{"compound": "monoclinic ScZr₅", "space_group": "Cm, monoclinic", "method": "DFT-PBEsol", "average DOS within approximately ±0.2 eV of the Fermi level [states/eV per atom]": 0.779, "modulus of rigidity (Hill average) [GPa]": 43.86, "E_VRH [GPa]": 113.5, "Hill-averaged Poisson ratio": 0.294, "polycrystalline longitudinal elastic wave velocity v_l [km s⁻¹]": 4.938, "polycrystalline shear wave velocity [km s⁻¹]": 2.667}